Computed values

We ran r²SCAN+D3(BJ) on an ultrathin sheet of SnPtS2Se2 [P2/m] (1 layer) and found that its electron effective mass is 0.45 mₑ.
We ran DFT (r2SCAN) on Cd3ZnHgSeTe4 [C222] and found that its electron effective mass is 0.07 mₑ.
When In4HfGeSi2O14 [Cm] is calculated with DFT (r2SCAN), the electron effective mass is 0.36 mₑ.
We ran rSCAN on Sn2Ge2Se3Te [Pm] (remark: doubtful) and found that its electron effective mass is 0.22 mₑ.
We ran DFT-PBE on CuAlHf2O6 [R3] and found that its electron effective mass is 0.50 mₑ.
We ran DFT (r2SCAN) on BaSrPb2O6 [Imm2] and found that its electron effective mass is 0.44 mₑ.
When SnGeSi6O16 [C2/m] is calculated with DFT-PBEsol, the electron effective mass is 0.40 mₑ.
We ran PBE+D3 on an ultrathin sheet of Sn2S3Se [Cm] (2 layers) (remark: doubtful) and found that its electron effective mass is 0.36 mₑ.
We ran LAK on Y2TaNbO8 [P2] and found that its electron effective mass is 3.46 mₑ.
When an ultrathin sheet of W3MoS7Te [Cm] (1 layer) is calculated with PBE+D3(BJ), the electron effective mass is 0.49 mₑ.
When ScInGaN3 [Cm] is calculated with DFT-PBEsol, the electron effective mass is 0.26 mₑ.
When a sheet of SnPtS4 [P2/m] (1 layer) is calculated with DFT (LDA), the electron effective mass is 0.51 mₑ.
When BiSbP2O8 [Pm] is calculated with r²SCAN+D4 (remark: doubtful), the electron effective mass is 1.12 mₑ.
When Zn2SeTe [P3m1] is calculated with TPSS, the electron effective mass is 0.10 mₑ.
When CsKH2F4 [I422] is calculated with DFT (r2SCAN), the electron effective mass is 0.53 mₑ.
When Ga2BAl3N6 [P31m] is calculated with DFT-PBEsol, the electron effective mass is 0.29 mₑ.
We ran DFT (LDA) on Ca6N2SbAs [Fm-3m] and found that its electron effective mass is 0.20 mₑ.
When NaLiTa2O6 [R3] is calculated with RPBE (remark: doubtful: it relaxed to a cell whose proportions differ from the given one's by over 8%), the electron effective mass is 2.67 mₑ.
When Sn2Se3S [R-3m] is calculated with DFT (LDA) (remark: doubtful: the gap is so narrow that the bands may be inverted), the electron effective mass is 0.28 mₑ.
When InGa3AlPAs4 [Cm] is calculated with DFT (r2SCAN), the electron effective mass is 0.07 mₑ.
We ran PBE+D3(BJ) on an ultrathin sheet of Hf3S5Se [R3] (1 layer) and found that its electron effective mass is 0.40 mₑ.
We ran DFT (LDA) on SrCaHf2O4F4 [Pm] (remark: doubtful) and found that its electron effective mass is 1.76 mₑ.
We ran DFT-PBEsol on YSc2InN4 [I-4m2] and found that its electron effective mass is 0.28 mₑ.
When CsYCdN2 [P222] is calculated with DFT-PBEsol, the electron effective mass is 0.28 mₑ.
We ran DFT (LDA) on Ga4Al2P3As3 [Cm] and found that its electron effective mass is 0.11 mₑ.
When Al2In2P2AsSb [Pmm2] is calculated with PW91, the electron effective mass is 0.07 mₑ.
We ran DFT (r2SCAN) on In2GaAlO6 [Cm] and found that its electron effective mass is 0.25 mₑ.
When In2GaAlP4 [Pm] is calculated with DFT (LDA), the electron effective mass is 0.12 mₑ.
When In2TaVO8 [Amm2] is calculated with revPBE (remark: doubtful), the electron effective mass is 2.12 mₑ.
When Rb2N2O3SeS2 [Pm] is calculated with AM05, the electron effective mass is 1.25 mₑ.
We ran DFT (r2SCAN) on CsKAgSbCl6 [F-43m] and found that its electron effective mass is 0.37 mₑ.
When Sb4S3Te3 [Cm] is calculated with DFT (r2SCAN) (remark: doubtful), the electron effective mass is 0.20 mₑ.